DFT results

16-formula-unit anatase TiO2 supercell with 1 Zr substituted for Ti, stress-free, space group P-4m2, the ideal anatase cell's axes a ≤ b, single domain at 0 K and fixed strain; PBEsol (remark: the same calculation in r2SCAN+rVV10 missed its lab check); large-signal permittivity along b over ±1 MV/cm 69.1; P(1 MV/cm) − P(0) along b 6.03 μC cm⁻²; Wst (1 MV/cm, E ∥ b) 2.97 J/cm³
rutile TiO2 with 2 La for Ti and 1 O vacancy in 8 formula units, lowest arrangement found, stress-free, space group P1, the ideal rutile cell's axes a ≤ b, single domain at 0 K and fixed strain; r2SCAN+rVV10 with PBEsol's Born charges and ε∞ (remark: this method missed its lab check; the rutile cell is probably only metastable; the rutile cell is partly reconstructed; undoped rutile TiO2 comes out much too soft); differential permittivity along c averaged over fields from −1 to +1 MV/cm 25.1; field-induced polarization at 1 MV/cm along c (stiffer field polarity) 2.12 μC cm⁻²; energy storage density at 1 MV/cm in the stiffer direction along the c axis 1.05 J/cm³; induced polarization at 1 MV/cm in the softer direction along the c axis 2.15 μC cm⁻²; ESD at 1 MV/cm (along c, softer polarity) 1.08 J/cm³
anatase TiO2 with 1 Be for Ti and 2 F for O in 8 formula units, lowest arrangement found, stress-free, space group P1, the ideal anatase cell's axes a ≤ b, single domain at 0 K and fixed strain; PBEsol (remark: the same calculation in r2SCAN+rVV10 missed its lab check; the cell is polar, so this may be a frozen ferroelectric's response); εr along a between E = −1 and +1 MV/cm 52.5; P_ind at 1 MV/cm along the less polarizable of +a and −a 4.50 μC cm⁻²; capacitive energy density at an a-axis electric field of 1 MV/cm with the stiffer polarity 2.21 J/cm³; change in a-axis polarization from 0 to 1 MV/cm for the field polarity with the larger response 4.62 μC cm⁻²; a-axis stored energy density U at 1 MV/cm for the softer polarity 2.28 J/cm³
perovskite (SrTiO3)_8 cell with 1 H inserted interstitially and Y occupying 1 of the Ti positions, lowest arrangement found, stress-free, space group P1, pseudocubic axes a ≤ b ≤ c, single domain at 0 K and fixed strain; PBEsol (remark: the same calculation in r2SCAN+rVV10 missed its lab check; the field probably drives it into or near another form; the cell is polar, so this may be a frozen ferroelectric's response; omits the quantum motion that keeps real SrTiO3 non-polar); large-signal permittivity along b over ±1 MV/cm 150; change in b-axis polarization from 0 to 1 MV/cm, for the stiffer sign of the field 5.35 μC cm⁻²; b-axis energy storage density (ESD) at 1 MV/cm in the stiffer sense 2.47 J/cm³; field-induced polarization at 1 MV/cm along b in the softer sense 21.02 μC cm⁻²; stored energy density U under an electric field of 1 MV/cm in the more polarizable sense along b 10.44 J/cm³
rutile TiO2 with 2 Al for Ti and 1 O vacancy in 16 formula units, lowest arrangement found, (101) film at +2% biaxial strain, space group P1, the ideal rutile cell's axes, single domain at 0 K and fixed strain; PBEsol (remark: the same calculation in r2SCAN+rVV10 missed its lab check; the rutile cell can't hold a distortion that may lower it; for one orientation of the dopants; seems to include a switch that may be irreversible; the cell is polar, so this may be a frozen ferroelectric's response; undoped rutile TiO2 comes out much too soft); effective dielectric constant perpendicular to the film plane over a ±1 MV/cm field range 244; out-of-plane ΔP at 1 MV/cm (stiffer polarity) 9.20 μC cm⁻²; out-of-plane energy storage density at 1 MV/cm (stiffer polarity) 4.18 J/cm³
a (001) superlattice of rock-salt MgO and CaO, 1 and 1 cation planes in turn, stress-free, space group P4/mmm, pseudocubic axes a ≤ b, single domain at 0 K and fixed strain; PBEsol (remark: not checked against measurements; r2SCAN+rVV10 misses the rise in permittivity seen in real (Be,Mg)O films); secant permittivity along the layer normal between ±1 MV/cm 41.7; P(1 MV/cm) − P(0) normal to the layers 3.60 μC cm⁻²; stored energy density U at 1 MV/cm along the stacking direction 1.75 J/cm³
perovskite cell of 8 SrTiO3 units with co-substitution of 1 Sr by La and 1 O by N, lowest arrangement found, stress-free, space group P1, pseudocubic axes a ≤ b ≤ c, single domain at 0 K and fixed strain; PBEsol (remark: the same calculation in r2SCAN+rVV10 missed its lab check; functionals disagree on whether it's polar; seems to include a switch that may be irreversible; the cell is polar, so this may be a frozen ferroelectric's response; omits the quantum motion that keeps real SrTiO3 non-polar); differential permittivity along c averaged over fields from −1 to +1 MV/cm 256; field-induced polarization at 1 MV/cm along c (stiffer field polarity) 13.23 μC cm⁻²; energy storage density at 1 MV/cm in the stiffer direction along the c axis 5.47 J/cm³; induced polarization at 1 MV/cm in the softer direction along the c axis 31.99 μC cm⁻²; ESD at 1 MV/cm (along c, softer polarity) 6.66 J/cm³
perovskite SrTiO3 with 1 Hf for Ti in 4 formula units, (001) film at 0% biaxial strain, space group P1, pseudocubic axes a ≤ b, single domain at 0 K and fixed strain; PBEsol (remark: the same calculation in r2SCAN+rVV10 missed its lab check; for one orientation of the dopants; the cell is polar, so this may be a frozen ferroelectric's response; omits the quantum motion that keeps real SrTiO3 non-polar); effective dielectric constant perpendicular to the film plane over a ±1 MV/cm field range 54.2; out-of-plane ΔP at 1 MV/cm (stiffer polarity) 4.17 μC cm⁻²; out-of-plane energy storage density at 1 MV/cm (stiffer polarity) 2.04 J/cm³
periodic stack of TiO2 and GeO2 (001) layers sharing one rutile lattice, 3 and 3 cation planes in turn, stress-free, space group Amm2, the ideal rutile cell's axes a ≤ b, single domain at 0 K and fixed strain; LDA (remark: the same calculation in r2SCAN+rVV10 missed its lab check; the cell is polar, so this may be a frozen ferroelectric's response; undoped rutile TiO2 comes out much too soft); secant permittivity along the layer normal between ±1 MV/cm 25.4; P(1 MV/cm) − P(0) normal to the layers 2.16 μC cm⁻²; stored energy density U at 1 MV/cm along the stacking direction 1.08 J/cm³
8-formula-unit anatase TiO2 supercell with 2 Ce substituted for Ti, one quasi-random cell, stress-free, space group P-1, the ideal anatase cell's axes a ≤ b, single domain at 0 K and fixed strain; LDA (remark: the same calculation in r2SCAN+rVV10 missed its lab check; the anatase cell is partly reconstructed); large-signal permittivity along b over ±1 MV/cm 62.0; P(1 MV/cm) − P(0) along b 5.40 μC cm⁻²; Wst (1 MV/cm, E ∥ b) 2.66 J/cm³
SrSnO3 (perovskite), (001) film at -2% biaxial strain, space group P21/m, pseudocubic axes a ≤ b, single domain at 0 K and fixed strain; LDA (remark: not checked against measurements); effective dielectric constant perpendicular to the film plane over a ±1 MV/cm field range 17.0; induced out-of-plane polarisation at a field of 1 MV/cm 1.41 μC cm⁻²; ESD (1 MV/cm, field normal to film) 0.70 J/cm³
perovskite NaTaO3, (001) film at -1% biaxial strain, space group Pnma, pseudocubic axes a ≤ b, single domain at 0 K and fixed strain; LDA (remark: the same calculation in r2SCAN+rVV10 missed its lab check; the soft mode is very sensitive to the pseudopotentials); effective dielectric constant perpendicular to the film plane over a ±1 MV/cm field range 138; induced out-of-plane polarisation at a field of 1 MV/cm 12.09 μC cm⁻²; ESD (1 MV/cm, field normal to film) 5.46 J/cm³
anatase-type TiO2 containing 2 oxygen vacancies and 4 Ti-site Al for every 16 formula units, lowest arrangement found, stress-free, space group P-1, the ideal anatase cell's axes a ≤ b, single domain at 0 K and fixed strain; LDA (remark: the same calculation in r2SCAN+rVV10 missed its lab check; a lower form of the anatase cell exists); large-signal permittivity along b over ±1 MV/cm 20.3; P(1 MV/cm) − P(0) along b 1.71 μC cm⁻²; Wst (1 MV/cm, E ∥ b) 0.85 J/cm³
B1 MgO with 3 substitutional Be on the Mg sublattice per 16-formula-unit supercell, lowest arrangement found, stress-free, space group Cm, pseudocubic axes a ≤ b ≤ c, single domain at 0 K and fixed strain; r2SCAN+rVV10 with PBEsol's Born charges and ε∞ (remark: not checked against measurements; r2SCAN+rVV10 misses the rise in permittivity seen in real (Be,Mg)O films); εr along a between E = −1 and +1 MV/cm 9.15; change in a-axis polarization from 0 to 1 MV/cm 0.72 μC cm⁻²; Wst (1 MV/cm, E ∥ a) 0.36 J/cm³
perovskite SrTiO3 with 7 Ti replaced by Hf in a supercell of 8 formula units, one quasi-random cell, stress-free, space group P-1, pseudocubic axes a ≤ b ≤ c, single domain at 0 K and fixed strain; PBEsol (remark: not checked against measurements; omits the quantum motion that keeps real SrTiO3 non-polar); large-signal permittivity along b over ±1 MV/cm 49.7; P(1 MV/cm) − P(0) along b 4.31 μC cm⁻²; Wst (1 MV/cm, E ∥ b) 2.10 J/cm³
Ruddlesden-Popper-type Sr5Ti4O13, (001) film at -3% biaxial strain, space group Ccce, the ideal Ruddlesden-Popper cell's axes a ≤ b, single domain at 0 K and fixed strain; LDA (remark: the same calculation in r2SCAN+rVV10 missed its lab check); effective dielectric constant perpendicular to the film plane over a ±1 MV/cm field range 78.9; induced out-of-plane polarisation at a field of 1 MV/cm 6.90 μC cm⁻²; ESD (1 MV/cm, field normal to film) 3.38 J/cm³